Simulation summary

amorphous SiO2 with 4.1 OH/nm², reaction O-H* + HfCp(NMe2)3 → O-Hf(C5H5)(NMe2)2* + HNMe2 (HfCp(NMe2)3 = (cyclopentadienyl)tris(dimethylamido)hafnium) at a full inhibitor layer of trimethoxy(propyl)silane (bound by Si(nPr)(OMe)3 + H* → SiC5H13O2* + CH4O; 2.8 per nm²), 10 Pa gas pressure, 1.45 nm² cell
functional: transition-state theory on optB88-vdW//r2SCAN+rVV10
remark: not checked against measurements; a higher saddle may lie on the way; a spectator ligand has slipped on or left its metal; no saddle was found; one patch of a glass that a learned potential made; the products lie above the transition state; the slab has a lower form; with estimated vibrations
log10 of net reaction events per site per second at 150 °C, disregarding competing reactions: -31.5
log10 of net reaction events per site per second at 250 °C, disregarding competing reactions: -26.3
log10 of net reaction events per site per second at 350 °C, disregarding competing reactions: -22.7

bare TiN(100) surface, reaction [CH3O]* + Hf(NMe2)4 → NMe2* + [CH3O]Hf(NMe2)3 (Hf(NMe2)4 = tetrakis(dimethylamido)hafnium) at a full inhibitor layer of trimethoxy(propyl)silane (bound by Si(nPr)(OMe)3 → SiC5H13O2* + CH3O*; 1.7 per nm²), less one molecule per cell,, 10 Pa gas pressure, 1.78 nm² cell
functional: transition-state theory on optB88-vdW//r2SCAN+rVV10
remark: not checked against measurements; from a constrained structure, not a true saddle; in the adsorbed product the ligand only bridges to the surface; its electronic state is in doubt; the constraint may raise the top; the products lie above the transition state; with estimated vibrations
log10 of net reaction events per site per second at 150 °C, disregarding competing reactions: 1.4
log10 of net reaction events per site per second at 250 °C, disregarding competing reactions: -0.2
log10 of net reaction events per site per second at 350 °C, disregarding competing reactions: -1.4

amorphous Al2O3 with 7.2 OH/nm², reaction O-H* + Ru(tmm)(CO)3 → O-Ru(CO)3(tmm·H)* (Ru(tmm)(CO)3 = tricarbonyl(trimethylenemethane)ruthenium) at a full inhibitor layer of (dimethylamino)trimethylsilane (bound by SiMe3(NMe2) + H* → SiC3H9* + C2H7N; 2.7 per nm²), 10 Pa gas pressure, 1.11 nm² cell
functional: transition-state theory on ωB97M-V//r2SCAN+rVV10
remark: not checked against measurements; one patch of a glass that a learned potential made; the product can fall back, so it assumes a further step that takes 1 s; the slab has a lower form; with estimated vibrations
log10 of net reaction events per site per second at 150 °C, disregarding competing reactions: -24.7
log10 of net reaction events per site per second at 250 °C, disregarding competing reactions: -22.7
log10 of net reaction events per site per second at 350 °C, disregarding competing reactions: -21.3

amorphous HfO2 with 6.7 OH per nm², reaction Zr(NMe2)4 → ZrC8H24N4(H)* (in which the surface's O-H bond parts, with what it took from the surface in brackets; Zr(NMe2)4 = tetrakis(dimethylamido)zirconium), 1.19 nm² cell, gas at 10 Pa
functional: transition-state theory on ωB97M-V//r2SCAN+rVV10
remark: r2SCAN+rVV10 missed its lab check on sticking probabilities; from a constrained structure, not a true saddle; one patch of a glass that a learned potential made; the product can fall back, so it assumes a further step that takes 1 s; with estimated vibrations
log10 of net reaction events per site per second at 150 °C, disregarding competing reactions: 4.2
log10 of net reaction events per site per second at 250 °C, disregarding competing reactions: 4.1
log10 of net reaction events per site per second at 350 °C, disregarding competing reactions: 3.6
log10 of net reaction events per site per second at 450 °C, disregarding competing reactions: 0.4

amorphous Si3N4 with 4.3 NH2 and 4.3 NH per nm², reaction [C5H7O2]* + Mo(cht)(CO)3 → [C5H7O2]Mo(cht)(CO)2* + CO (Mo(cht)(CO)3 = tricarbonyl(cycloheptatriene)molybdenum) at a full inhibitor layer of acetylacetone (enol) (bound by Hacac + NH2* → C5H7O2* + NH3; 3.4 per nm²), 1.16 nm² cell, gas at 10 Pa
functional: transition-state theory on optB88-vdW//r2SCAN+rVV10
remark: not checked against measurements; an unconfirmed saddle; its edge-sharing tetrahedra may be unusually reactive; one patch of a glass that a learned potential made; the slab has a lower form; with estimated vibrations
log10 of net reaction events per site per second at 150 °C, disregarding competing reactions: -8.3
log10 of net reaction events per site per second at 250 °C, disregarding competing reactions: -6.9
log10 of net reaction events per site per second at 350 °C, disregarding competing reactions: -5.9

bare Ru(0001), reaction CCTBA → Co2(CO)6* + C6H10* (CCTBA = dicobalt hexacarbonyl tert-butylacetylene), 1.01 nm² cell, gas at 10 Pa
functional: transition-state theory on optB88-vdW//r2SCAN+rVV10
remark: r2SCAN+rVV10 missed its lab check on sticking probabilities; a higher saddle may lie on the way; crowded by its periodic images; other bonds change too; the adsorbed molecule has a nearly broken bond; the product can fall back, so it assumes a further step that takes 1 s; the saddle covers only part of the step; the saddle may be that of another motion; with estimated vibrations
log10 of net reaction events per site per second at 150 °C, disregarding competing reactions: 4.1
log10 of net reaction events per site per second at 250 °C, disregarding competing reactions: 4.0
log10 of net reaction events per site per second at 350 °C, disregarding competing reactions: 3.9
log10 of net reaction events per site per second at 450 °C, disregarding competing reactions: 3.7

bare W(110) slab, reaction Mo(CO)6 → Mo(CO)5* + CO* at a full inhibitor layer of octylphosphonic acid (bound by OctPO3H2 → PC8H18O3* + ½ H2; 5.4 per nm²), less one molecule per cell,, 10 Pa gas pressure, 1.48 nm² cell
functional: transition-state theory on r2SCAN+rVV10
remark: not checked against measurements; from a constrained structure, not a true saddle; the final products' energy is unknown; the inhibitors move aside, over an unknown barrier; the reference layer relaxed to a lower form; the top may be a constrained point on the way into the layer; with estimated vibrations
log10 of net reaction events per site per second at 150 °C, disregarding competing reactions: -44.4
log10 of net reaction events per site per second at 250 °C, disregarding competing reactions: -36.1
log10 of net reaction events per site per second at 350 °C, disregarding competing reactions: -30.3

bare Cu(111), reaction Ru(EtCp)2 → C14H17Ru* + H* (by C-H scission; Ru(EtCp)2 = bis(ethylcyclopentadienyl)ruthenium) at a full inhibitor layer of 2,2,6,6-tetramethyl-3,5-heptanedione (enol) (bound by Hthd → C11H19O2* + ½ H2; 1.3 per nm²), less one molecule per cell,, 1.48 nm² cell, gas at 10 Pa
functional: transition-state theory on optB88-vdW//r2SCAN+rVV10
remark: not checked against measurements; an unconfirmed saddle; assumes that the H is carried off; no path to this product was searched; the inhibitors move aside, over an unknown barrier; with estimated vibrations
log10 of net reaction events per site per second at 150 °C, disregarding competing reactions: -4.0
log10 of net reaction events per site per second at 250 °C, disregarding competing reactions: -3.0
log10 of net reaction events per site per second at 350 °C, disregarding competing reactions: -2.5

bare Mo(110) slab, reaction Hf(NMe2)4 → Hf(NMe2)3* + NMe2* (Hf(NMe2)4 = tetrakis(dimethylamido)hafnium) at a full inhibitor layer of butanethiol (bound by BuSH → C4H9S* + ½ H2; 5.9 per nm²), 10 Pa gas pressure, 1.54 nm² cell
functional: transition-state theory on optB88-vdW//r2SCAN+rVV10
remark: not checked against measurements; a surface atom is drawn up, over an unknown barrier; from a constrained structure, not a true saddle; the final products' energy is unknown; with estimated vibrations
log10 of net reaction events per site per second at 150 °C, disregarding competing reactions: -83.5
log10 of net reaction events per site per second at 250 °C, disregarding competing reactions: -68.7
log10 of net reaction events per site per second at 350 °C, disregarding competing reactions: -58.7

a-TiO2 surface (4.1 OH·nm⁻²) after conversion of Mo(CO)6 to Mo(CO)5* with CO evolution, reaction Mo(CO)5* + H2 → Mo(CO)4(H2)* + CO, 10 Pa gas pressure, 1.46 nm² cell
functional: transition-state theory on ωB97M-V//r2SCAN+rVV10
remark: not checked against measurements; one patch of a glass that a learned potential made; the ligand could probably leave far faster unaided
log10 of net reaction events per site per second at 150 °C, disregarding competing reactions: -4.7
log10 of net reaction events per site per second at 250 °C, disregarding competing reactions: -2.5
log10 of net reaction events per site per second at 350 °C, disregarding competing reactions: -1.0
log10 of net reaction events per site per second at 450 °C, disregarding competing reactions: 0.0

amorphous Si2N2O (1.7 NH2/nm², 3.4 OH/nm², 3.4 NH/nm²), reaction O-H* + B2H6 → O-BH2* + BH3* + H2 (with further changes of bonds), 10 Pa gas pressure, 1.18 nm² cell
functional: transition-state theory on HSE06-D3(BJ)//r2SCAN+rVV10
remark: r2SCAN+rVV10 missed its lab check on sticking probabilities; a lower path may exist; its edge-sharing tetrahedra may be unusually reactive; one patch of a glass that a learned potential made; other bonds change too; the slab has a lower form
log10 of net reaction events per site per second at 150 °C, disregarding competing reactions: -4.8
log10 of net reaction events per site per second at 250 °C, disregarding competing reactions: -3.7
log10 of net reaction events per site per second at 350 °C, disregarding competing reactions: -2.9
log10 of net reaction events per site per second at 450 °C, disregarding competing reactions: -2.3

amorphous Ta2O5 with 4.7 OH/nm², reaction OH* + aniline → NHPh* + H2O, 10 Pa gas pressure, 1.27 nm² cell
functional: transition-state theory on ωB97M-V//r2SCAN+rVV10
remark: r2SCAN+rVV10 missed its lab check on sticking probabilities; one patch of a glass that a learned potential made; the slab has a lower form
log10 of net reaction events per site per second at 150 °C, disregarding competing reactions: -4.0
log10 of net reaction events per site per second at 250 °C, disregarding competing reactions: -0.9
log10 of net reaction events per site per second at 350 °C, disregarding competing reactions: -0.5
log10 of net reaction events per site per second at 450 °C, disregarding competing reactions: -0.6